Simulation summary

tetragonal (P42/nmc) phase of Hf₀.₅Zr₀.₅O₂ doped with La on 6.25% of cation sites, with 1.56% of the O sites vacant for charge compensation, film constrained in plane to the (111) net of the polar phase, biaxially strained by -1%, own lowest-energy orientation, alloy modeled by one Hf₁₅Zr₁₅La₂O₆₃ SQS by r²SCAN+rVV10 (remark: the tetragonal cell is distorted, and is tetragonal only on average) → mean net Bader charge of La 2.15 e, mean net Bader charge of Hf 2.73 e, mean net Bader charge of Zr 2.69 e, mean net Bader charge of O -1.36 e